First-principles data

Within r2SCAN on HSE06 geometries, Mg on B's site next to Si on B's site in h-BN (P63/mmc) (at the measured lattice, charge +1, spin 1/2, about C1 symmetry) is found to have a total spin population on the B atoms of 0.01 electrons, a total spin population on the Mg atoms of 0.00 electrons, a total spin population on the N atoms of 0.98 electrons and a total spin population on the Si atoms of 0.01 electrons.
F migration by the interstitial mechanism in ZrC (Fm-3m) (at rest F takes a site of C and pushes that atom out, under 1 bar each of HF and H2, as if the solution stayed dilute and no compound formed) was studied in PBEsol + harmonic transition-state theory on rescaled r2SCAN geometries and vibrations (remark: not checked against measurements; reaching this path from the most stable site may cost more), where its log10 permeability in atoms/(m·s) at 100 °C equals -55.9, its log10 permeability in atoms/(m·s) at 400 °C equals -23.0 and its log10 permeability in atoms/(m·s) at 800 °C equals -7.7.
Within DD-r2SCAN + one-dimensional multiphonon theory with HSE06 coupling, Li on Ga's site next to O on N's site in wurtzite GaN (P63mc) (net spin 2 μB at charge +1 and 1 μB at charge 0) (remark: the carrier changes its orbital on the way; from an extrapolated curve; such values missed their lab check badly, and real capture can be far faster) is found to have a direct multiphonon hole capture cross-section at 300 K, charge state 0 of 2.2e-15 cm².
the third transition state in the aqueous cleavage of the Si-Si bond of SiH(OSiH3)(SiH3)-SiH3 (a cluster model of silicon's native oxide) by OH⁻ with N(CH3)4⁺ (3 further explicit waters, etchant at 1 mol/L, its parts already together, associative path; at this point: H transfer) was studied in ωB97M-V/SMD//B3LYP-D4, where its net atomic charge of the silicon centre from intrinsic atomic orbitals equals 1.18 e and its IAO partial charge of the leaving silicon atom equals -0.09 e.
Within optB88-vdW//rev-vdW-DF2, CH3(ads) → CH2(ads) + H(ads) on Al-terminated Ni2Al3(10-11) (remark: not checked against measurements) is found to have a reaction energy E_rxn, non-interacting separate adsorbates of -0.07 eV.
Within r²SCAN, the point defect Pd_{i} in zinc-blende GaP (F-43m) (lowest-energy structure on the migration pathway) (remark: not checked against measurements) is found to have a defect relaxation volume for q = 0 of 10.0 Å3.
The Cd_{In}-Cd_{In} associate in cubic InP (F-43m) (charge -1, spin 1/2, about C2v symmetry, nucleus: In with 4 P at 2.55 to 2.56 Å, 10.54 Å from the atom with the most spin, mean of 2 alike) was studied in PBEsol on HSE06 geometries (remark: probably depends on the cell's size; rough, as it's sensitive to the k-mesh; the isotropic part lacks core polarization), where its isotropic hyperfine coupling constant a_iso for ¹¹⁵In equals -12.2 MHz and its ¹¹⁵In anisotropic HF coupling A_aniso (A∥ = A_iso + 2A_aniso) equals 2.03 MHz.
Within optB86b-vdW, few-layer WSe2 (N = 6) with AbA BcB CaC BcB CaC BcB stacking (bottom-up stacking notation, uppercase anions) (remark: not checked against measurements; sensitive to the choice of valence shells) is found to have an E_b per interface of 24.85 meV/Å².
interstitial H in a non-crystalline In-Ga-Zn mixed oxide (In:Ga:Zn = 5:1:3 by moles of metal) (simulation cell of 168 atoms, sample ID 2) was studied in HSE06 (relaxed in HSE06) + transition-state theory with r2SCAN prefactors (remark: a learned potential made the glass; the activation energy is too high, to judge by measurements), where its common logarithm of the defect's diffusion coefficient in cm² s⁻¹, charge state +1, 100 °C equals -21.6.
The recoil ejection of Cl from the surface of HCl-dosed clean amorphous HfO2, 0.8 HCl/nm² (Cl recoil perpendicular to and away from the surface, outermost site, 1 Cl–Hf surface bond, cell area 1.19 nm², 0 K) was studied in RPBE on r2SCAN geometries (remark: not checked against measurements; a learned potential made the glass), where its unrelaxed removal energy of neutral Cl (all atoms fixed) equals 5.15 eV.
Within LAK on r2SCAN geometries, substitutionally Ce-doped MgZnO2 (Pmc21, 12.5% of Zn sites, 2.6×10²¹ cm⁻³) (ordered alloy, neutral dopants in a periodic supercell, undoped r2SCAN lattice parameters, without SOC) (remark: not checked against measurements; the mass is rough, as the band is strongly mixed) is found to have a band velocity at the Fermi surface normalized to the undoped band's (corrected for the dopant array's band folding) of 0.82.
AsH3 on bare, buckled-dimer Si0.5Ge0.5(100) with p(2×2) periodicity (molecular adsorption, coverage 0.82 nm⁻²) was studied in r2SCAN+rVV10 (remark: one random arrangement of the alloy; at best metastable, as a reacted form is lower in r2SCAN+rVV10), where its d_min(As_ads-Si_surf) equals 2.42 Å and its maximum change in As–H bond length upon adsorption equals -0.016 Å.
Within r2SCAN ΔSCF on r2SCAN+rVV10 geometries, an O atom (bonded to H and C; donating an H bond to O) of intact adsorbed CF3COOH on bare anatase TiO2(101) (coverage 0.86 per nm²) (remark: its lab check passed, but had no case like this) is found to have a BE(O 1s) relative to E_vac of the surface prior to adsorption (single-line experimental calibration) of 539.09 eV, an O 1s chemical shift referenced to the substrate's own O 1s line of 3.51 eV, an O 1s core-level shift excluding final-state screening, relative to the same line of the substrate of 1.57 eV and a ΔBE_final(O 1s) vs. substrate peak of 1.94 eV.
Within r²SCAN, an O vacancy near the interface of a-Al2O3 on In2O3(001) in the bixbyite (Ia-3) structure (3.1 Å deep in the a-Al2O3 layer measured from interface 2, bonded to 3 Al) (remark: one site in one model; one charge is only metastable; not converged with the cell's size; a lower structure may be missing; the same calculation in HSE06 missed its lab check) is found to have a +2/+1 transition level above the VBM of bixbyite In2O3 of 3.73 eV and a +2/0 transition level above the VBM of bixbyite In2O3 of 3.13 eV.
Sb_Si at the coincidence interface of Pnma NiSi(010) with a graphene bilayer (one solute in every 1.13 nm², 4:21 surface cells coincident, 12.6° twist, graphene lattice strained by 2.4% and 1%) was studied in r2SCAN+rVV10 (remark: not checked against measurements; an idealized interface, with no sites tried inside the graphene), where its lowest segregation energy, referenced to a substitutional site in bulk NiSi (negative values favour segregation) equals -2.27 eV.
Within r2SCAN+rVV10, the reaction B-N + CH3OH → B-OCH3 + H-N of one molecule with one B-N bond in a-SiBCN containing 8 at.% H (Si28B24N54C8H10 cell) (representative site, bond length 1.43 Å, first shell of attacked B: 2 N + 1 C, first shell of leaving N: 2 B + 1 Si at 107° and 120° to the bond) (remark: this method missed its lab check on reaction energies; the glass is a bond-switching model; other bonds change too; this glass's gap and easiest reactions may be those of defects; the attacked bond doesn't fully break) is found to have a reaction free energy (25 °C, 1 bar of each gas) of 0.40 eV, a reaction free energy (400 °C, 1 bar of each gas) of 1.19 eV and a reaction free energy (900 °C, 1 bar of each gas) of 2.20 eV.
Within rev-vdW-DF2, the band of the bend of OH bonded to Si (the lower in wavenumber of 2 such; 4 modes per cell) at the reacting site before the step O-H* + SiMe3Cl → O-SiMe3* + HCl on amorphous SiO2 with 4.1 OH/nm² (1.5 nm² supercell) (remark: not checked against measurements; one small patch, and a learned potential made the glass) is found to have an integrated IR absorption intensity per cell, polarised along the surface normal of 140 km/mol.
Within RPBE//rev-vdW-DF2, the reaction of adsorbed MoF6 with adsorbed Al to give adsorbed MoF5 and adsorbed AlF on Mo(110) pre-covered with 14.3 Al atoms per nm² (1.12 nm² surface supercell) (remark: an adsorbed state may be short-lived; the path may rise further; only an estimate, as no saddle converged) is found to have an activation barrier from reactants adsorbed at infinite separation of 0.53 eV.
Ge on Al's site next to Si on Al's site in wurtzite AlN (P63mc) (charge -2, Cs symmetry, atom: the defect's Si, with 4 N as neighbours) was studied in r²SCAN, where its largest eigenvalue of the on-site force-constant matrix (all other atoms held fixed) equals 44.5 eV/Å², its middle eigenvalue of the on-site force-constant matrix with all other atoms held fixed equals 29.5 eV/Å² and its smallest eigenvalue of the on-site force-constant matrix with all other atoms held fixed equals 25.2 eV/Å².
The recoil ejection of Ga from the surface of rearranged form of bare β-Ga2O3(010) (kick 50° from the outward normal at a random open azimuth to the Ga atom, which has 4 Ga-O bonds to the surface and lies 0.29 Å below the highest atom, 1.37 nm² cell at 0 K, one trajectory after a recoil of 20.55 eV) was studied in r2SCAN molecular dynamics, where its magnetisation integrated within the Ga's atomic spheres at t = 97.96 fs equals 0.00 Bohr magnetons, its magnetisation integrated within the Ga's atomic spheres at t = 117.53 fs equals 0.03 Bohr magnetons and its magnetisation integrated within the Ga's atomic spheres at t = 139.33 fs equals 0.08 Bohr magnetons.
Zn-substituted rocksalt MgO (8 Zn_Mg per 16-f.u. cell) (one stress-free quasi-random supercell, space group: P1, pseudocubic axes: a ≤ b ≤ c, single domain, temperature: 0 K, strain: fixed) was studied in LDA (remark: the same calculation in r2SCAN+rVV10 missed its lab check; r2SCAN+rVV10 misses the rise in permittivity seen in real (Be,Mg)O films), where its minimum principal static relative permittivity equals 14.6, its second-largest principal static dielectric constant equals 15.0 and its ε_static (largest eigenvalue) equals 15.6.
A Zn atom (with a share of the trapped electrons; neighbours O at 1.98, 2.02 and 2.06 Å; nearest metal In at 2.55 Å; 1.66 Å from the defect) at an O vacancy holding one H (charge -1; as H on metal; the missing O was bonded to 2 In and 2 Zn; nearest metals Zn at 1.7 Å, In at 1.9 Å, Zn at 2.2 Å, In at 2.4 Å and Zn at 3.3 Å) in a-In–Ga–Zn–O with cation ratio In:Ga:Zn = 3:1:1 was studied in LAK on r2SCAN geometries (remark: such values missed their lab check; a learned potential made the glass; it may ionize in a larger cell; metals trap two of the electrons, and in HSE06 such forms are almost never as stable as charge +1), where its ⁶⁷Zn NMR quadrupolar coupling parameter C_Q equals 12.1 MHz and its quadrupolar asymmetry equals 0.81.
Within transition-state theory with Eckart tunneling on ωB97M-V//ωB97X-D3(BJ), the gas-phase abstraction Mo((CH3)3CN)2Cl2 + CH3 → Mo(CH3C(CH2)(CH3)N)((CH3)3CN)Cl2 + CH4 (remark: not checked against measurements) is found to have a common logarithm of the limiting high-pressure reaction probability per collision at 100 °C of -10.2, a common logarithm of the limiting high-pressure reaction probability per collision at 200 °C of -9.1, a common logarithm of the limiting high-pressure reaction probability per collision at 300 °C of -8.3 and a common logarithm of the limiting high-pressure reaction probability per collision at 400 °C of -7.7.
The point defect Co_{La} in hexagonal La2O3 (P-3m1) (charge 0, spin 2, about Cs symmetry, nucleus: Co with 4 O at 1.83 to 1.95 Å, part of the defect and with the most spin) was studied in PBEsol on HSE06 geometries, where its ∫(ρ↑ − ρ↓) dV over the atom's Voronoi cell equals 2.835 electrons.